According to optB88-vdW, Ge2 Si2 Ti1 Zr1 (C2) has an average volume per atom of 16.9 Å^3/atom.